Computed values

α-cristobalite SiO₂ (101) slab, NH₂ coverage 4.9 nm⁻², etch step (*O)2SiF2 + H2O(g) → (*O)SiF2(OH) + *OH (H2O breaking the Si-O back bond; once the site has reacted with 1 HF), 1.63 nm² cell
functional: transition-state theory on HSE06-D3(BJ)//r2SCAN+rVV10
remark: r2SCAN+rVV10 missed its lab check on barriers; the surface is metastable, as it has a lower form
log10 of the rate of crossing the barrier in s⁻¹ (from the gas at 1 Torr, per free site, 25 °C): -13.7
log10 of the rate of crossing the barrier in s⁻¹ (from the gas at 1 Torr, per free site, 250 °C): -7.2
log10 of the rate of crossing the barrier in s⁻¹ (from the gas at 1 Torr, per free site, 600 °C): -3.7
log10 of the rate constant of crossing the barrier in s⁻¹ (from the adsorbed state, 25 °C): -10.5
log10 of the rate constant of crossing the barrier in s⁻¹ (from the adsorbed state, 250 °C): -1.3
log10 of the rate constant of crossing the barrier in s⁻¹ (from the adsorbed state, 600 °C): 3.5